Computed values

We ran r2SCAN meta-GGA on monoclinic TiPd4Au2 (C2/m) and found that its asymmetry parameter η of the Ti EFG tensor is 0.16, its EFG tensor eigenvalue Vzz for Au is 6.55 ×10²¹ V/m² and its asymmetry parameter η of the Au EFG tensor is 0.34.
We ran r2SCAN+rVV10 on monoclinic PdPtSb6 (C2/m) and found that its asymmetry parameter η of the Pd EFG tensor is 0.35, its EFG tensor eigenvalue Vzz for Pt is -1.70 ×10²¹ V/m² and its asymmetry parameter η of the Pt EFG tensor is 0.90.
When orthorhombic Mo2IrB2 (Immm) is calculated with r2SCAN meta-GGA, the asymmetry parameter η of the Mo EFG tensor is 0.09, the EFG tensor eigenvalue Vzz for Ir is -4.74 ×10²¹ V/m² and the asymmetry parameter η of the Ir EFG tensor is 0.37.
We ran r2SCAN meta-GGA on monoclinic PdPtCu3 (C2/m) and found that its asymmetry parameter η of the Pd EFG tensor is 0.09, its EFG tensor eigenvalue Vzz for Pt is 4.61 ×10²¹ V/m² and its asymmetry parameter η of the Pt EFG tensor is 0.66.
When hexagonal HfPtGa (P-62m) is calculated with r2SCAN meta-GGA, the asymmetry parameter η of the Hf EFG tensor is 0.82.
We ran r2SCAN meta-GGA on HfZr2IrCu2Al3 (Amm2) and found that its asymmetry parameter η of the Hf EFG tensor is 0.36.
We ran r2SCAN meta-GGA on the 197Au Mössbauer spectrum of tetragonal MnRhCuAu (I-4m2) and found that its asymmetry parameter η of the Au EFG tensor is 0.00.
We ran r2SCAN meta-GGA on orthorhombic FeRhPt2 (Cmmm) and found that its asymmetry parameter η of the Fe EFG tensor is 0.05, its asymmetry parameter η of the Rh EFG tensor is 0.82, its EFG tensor eigenvalue Vzz for Pt is 3.33 ×10²¹ V/m² and its asymmetry parameter η of the Pt EFG tensor is 0.82.
We ran r2SCAN meta-GGA on HfPd5Au6 (Immm) and found that its asymmetry parameter η of the Hf EFG tensor is 0.46.
We ran r2SCAN+rVV10 on orthorhombic Hg3Ta2(SO4)F10 (Fdd2) and found that its asymmetry parameter η of the S EFG tensor is 0.17.
We ran r2SCAN meta-GGA on CoNiIr2 (I-4m2) and found that its asymmetry parameter η of the Ni EFG tensor is 0.97.
When orthorhombic La2Ir2Ag (Immm) is calculated with r2SCAN meta-GGA, the asymmetry parameter η of the La EFG tensor is 0.45, the EFG tensor eigenvalue Vzz for Ir is 28.4 ×10²¹ V/m² and the asymmetry parameter η of the Ir EFG tensor is 0.73.
When triclinic Sr2RhIrO8 (P-1) is calculated with r2SCAN meta-GGA, the asymmetry parameter η of the Rh EFG tensor is 0.29.
When Ca5Ge2As (I4/mcm) is calculated with r2SCAN meta-GGA, the asymmetry parameter η of the Ge EFG tensor is 0.30 and the asymmetry parameter η of the As EFG tensor is 0.17.
When orthorhombic TaNiPt (Ama2) is calculated with r2SCAN meta-GGA, the asymmetry parameter η of the Ta EFG tensor is 0.16.
When monoclinic Mo2Pd3Pt2 (C2/m) is calculated with r2SCAN meta-GGA, the asymmetry parameter η of the Mo EFG tensor is 0.04, the EFG tensor eigenvalue Vzz for Pt is 4.62 ×10²¹ V/m² and the asymmetry parameter η of the Pt EFG tensor is 0.21.
We ran r2SCAN meta-GGA on tetragonal MgVPt2 (P4/mmm) and found that its asymmetry parameter η of the V EFG tensor is 0.10.
We ran r2SCAN+rVV10 on triclinic (O2)FeF6 (P-1) and found that its asymmetry parameter η of the Fe EFG tensor is 0.22.
We ran r2SCAN meta-GGA on orthorhombic TaNb2Pt3 (Pmma) and found that its asymmetry parameter η of the Ta EFG tensor is 0.02 and its asymmetry parameter η of the Nb EFG tensor is 0.67.
When orthorhombic MgRuPtGa (Pmmm) is calculated with r2SCAN meta-GGA, the asymmetry parameter η of the Ru EFG tensor is 0.51.
When orthorhombic MnPt2Al8 (Immm) is calculated with r2SCAN meta-GGA, the asymmetry parameter η of the Mn EFG tensor is 0.48, the EFG tensor eigenvalue Vzz for Pt is 8.74 ×10²¹ V/m² and the asymmetry parameter η of the Pt EFG tensor is 0.64.
When tetragonal VRh4Pt3 (I4/mmm) is calculated with r2SCAN meta-GGA, the asymmetry parameter η of the Rh EFG tensor is 0.89.
When orthorhombic WIr2Al8 (Immm) is calculated with r2SCAN meta-GGA, the asymmetry parameter η of the W EFG tensor is 0.18, the EFG tensor eigenvalue Vzz for Ir is 16.3 ×10²¹ V/m², the asymmetry parameter η of the Ir EFG tensor is 0.98, the magnitude of the Ir quadrupole coupling constant is 322 MHz and the highest nuclear quadrupole resonance frequency of iridium is 185 MHz.
We ran r2SCAN meta-GGA on Na3Tl3IrO8 (R-3m) and found that its asymmetry parameter η of the Tl EFG tensor is 0.10.
We ran r2SCAN meta-GGA on orthorhombic NbCr2Pt8 (Immm) and found that its asymmetry parameter η of the Cr EFG tensor is 0.84.
We ran r2SCAN+rVV10 on monoclinic SrSbAs (P2_1/m) and found that its asymmetry parameter η of the Sb EFG tensor is 0.11.
When La2Rh4AuAs3 (P-4m2) is calculated with r2SCAN meta-GGA, the asymmetry parameter η of the La EFG tensor is 0.19, the EFG tensor eigenvalue Vzz for Au is 3.40 ×10²¹ V/m² and the asymmetry parameter η of the Au EFG tensor is 0.00.
We ran r2SCAN meta-GGA on monoclinic Co2Rh4Ir5 (C2/m) and found that its asymmetry parameter η of the Co EFG tensor is 0.19.
When tetragonal LaMnIrSi2 (I-4m2) is calculated with r2SCAN meta-GGA, the asymmetry parameter η of the Mn EFG tensor is 0.80.
We ran r2SCAN meta-GGA on tetragonal Fe2CoIr5 (I4/mmm) and found that its asymmetry parameter η of the Fe EFG tensor is 0.09.
When HfVIr (Imma) is calculated with r2SCAN meta-GGA, the asymmetry parameter η of the Hf EFG tensor is 0.39.
We ran r2SCAN meta-GGA on cubic Rb4KHg3F12 (Im-3m) and found that its asymmetry parameter η of the Hg EFG tensor is 0.00, its magnitude of the Hg quadrupole coupling constant is 124 MHz and its highest nuclear quadrupole resonance frequency of mercury is 62.2 MHz.